Calculated properties

Task: estimate the r²SCAN result for PtNiAl₂ intermetallic (P2₁) (remark: doubtful).
Answer: density of states within about 0.2 eV of the Fermi energy 0.205 states/eV per atom

Q: What does LDA give for a (111) slab of AuSn₂ intermetallic (Fm3̄m) (11.5 Å film) (remark: doubtful)?
A: The density of states within about 0.2 eV of the Fermi energy is 0.415 states/eV per atom.

Q: What does GGA-PBE give for a (110) slab of titanium cobalt nickel silicide Ti₃Co₂NiSi₃ (Amm2) (5.2 Å film)?
A: The density of states within about 0.2 eV of the Fermi energy is 0.982 states/eV per atom.

Q: What does LDA give for a (101̄0)-oriented Pd₆Ge₂Si surface (P6̄2m) (17.4 Å film)?
A: The density of states within about 0.2 eV of the Fermi energy is 0.272 states/eV per atom.

Task: estimate the r²SCAN result for a (111) surface slab of Rh (about 11 Å thick, with Pt for the outermost Rh).
Answer: density of states within about 0.2 eV of the Fermi energy 1.145 states/eV per atom

Q: What does GGA-PBEsol give for a (110) surface slab of ScTaGaAl intermetallic (about 7 Å thick (on the ordered crystal's own axes), with Zn for the outermost Al)?
A: The density of states within about 0.2 eV of the Fermi energy is 0.963 states/eV per atom.

Task: estimate the LDA result for the tantalum phosphide TaP (P6̄m2).
Answer: density of states within about 0.2 eV of the Fermi energy 0.161 states/eV per atom

Q: What does rev-vdW-DF2 give for a (010)-oriented NbWGe₂Si₂ surface (Cm) (8.2 Å film)?
A: The density of states within about 0.2 eV of the Fermi energy is 0.601 states/eV per atom.

Q: What does GGA-PBEsol give for a (110) slab of MnNi₂Al intermetallic (Fm3̄m) (4.0 Å film)?
A: The density of states within about 0.2 eV of the Fermi energy is 0.678 states/eV per atom, the spin polarization near the Fermi level is -8.36 % and the maximum spin magnetic moment on a single atom is 3.538 μB.

Q: What does optB86b-vdW give for a (110)-oriented Hf surface (Fm3̄m) (9.4 Å film)?
A: The density of states within about 0.2 eV of the Fermi energy is 1.313 states/eV per atom.

Task: estimate the r2SCAN+D3(BJ)+SOC result for NaCl-type LuS.
Answer: density of states within about 0.2 eV of the Fermi energy 0.381 states/eV per atom and mean Fermi velocity ⟨v_F⟩ 9.864 10⁵ m/s

Q: What does PBEsol+SOC give for the (0001) surface of rhombohedral Bi (R-3m) (11.6 Å film)?
A: The density of states within about 0.2 eV of the Fermi energy is 0.230 states/eV per atom.

Task: estimate the GGA-PBE result for a (100)-oriented eta2-AlCu surface (C2/m) (5.9 Å film).
Answer: density of states within about 0.2 eV of the Fermi energy 0.401 states/eV per atom

Task: estimate the GGA-PBE result for a (110)-oriented HfNbCN surface (P4/mmm) (6.7 Å film).
Answer: density of states within about 0.2 eV of the Fermi energy 0.442 states/eV per atom

Q: What does PBEsol+D3(BJ) give for a 2D sheet of tin copper oxide SnCuO₂ (P4mm) (4 layers)?
A: The density of states within about 0.2 eV of the Fermi energy is 0.389 states/eV per atom.

Task: estimate the GGA-PBE result for a (001)-oriented rock-salt NbC surface (13.3 Å film).
Answer: density of states within about 0.2 eV of the Fermi energy 0.328 states/eV per atom